Simulation summary

Q: What does PBEsol ΔSCF on r²SCAN geometries give for the H_i–F_i complex in monoclinic IGZO [P2/m] (Ga and Zn ordered in rows, charge 0, atom: O with 1 H at 0.97 Å, 2 Ga at 1.84 to 2.06 Å and 1 F at 2.24 Å, 1.0 Å from the defect) (remark: such values missed their lab check)?
A: The core-level O 1s binding-energy shift (relative to the same site in the perfect crystal) is 1.11 eV and the core-level O 1s binding-energy shift (relative to the mean over O's sites in the perfect crystal) is 1.37 eV.